Simulation summary

When an O atom (bonded to 2 Si at 1.62 to 1.64 Å with an angle of 135°; 5.5 Å from the defect's centre; 3.7 Å into the amorphous SiO2 from the interface) at an O vacancy (charge -1; spin moment 1 μB; 0.5 Å into the monoclinic HfO2 from the interface) in a stack of layer of (001)-oriented m-HfO2 with an amorphous SiO2 underlayer is calculated with r2SCAN ΔSCF on HSE06 geometries (remark: atoms' shifts narrowly missed their lab check; one small model of the interface; the mean of any spin-split line), the O 1s CLS vs. the same atom with the defect absent is -0.56 eV.
When the recoil ejection of GeH2 from the surface of Si0.5Ge0.5(100)-(2×1):H surface (initially one H per dimer atom) with HCl added at a coverage of 1.6 nm⁻² (kick along the outward normal to the group GeH2 as a whole, which has 1 Ge-Ge and 1 Ge-Si bonds to the surface and whose Ge lies 1.82 Å below the highest atom, 1.22 nm² cell at 0 K) is calculated with r2SCAN (remark: not checked against measurements), the unrelaxed removal energy of neutral GeH2 (all atoms fixed) is 4.37 eV.
We ran r2SCAN on O1 Zn1 (P63mc) (wurtzite, (0001)[2-1-10] shear, all other stress components relaxed) and found that its Cauchy shear stress at 21% shear strain is 6.54 GPa, its Cauchy shear stress at 24.5% shear strain is 6.96 GPa, its Cauchy shear stress at 26.7% shear strain is 7.05 GPa, its Cauchy shear stress at 28% shear strain is 7.03 GPa, its Cauchy shear stress at 29.8% shear strain is 6.87 GPa and its Cauchy shear stress at 31.5% shear strain is 6.55 GPa.
When the ionizing electron–Sc(NH2)3 collision producing Sc(NH2)2 + NH2⁺ + 2e in the gas phase is calculated with CCSD(T)//ωB97X-D3(BJ) (remark: not checked against measurements), the Eth (thermochemical, 0 K) is 15.57 eV.